Ge8S4Te3Se (Cm)
functional: rev-vdW-DF2
mixing enthalpy with respect to Pmn21 Ge2SSe and Pmn21 Ge2STe: 4.742 meV per atom
hole effective mass mh* harmonically averaged over directions: 0.233 m₀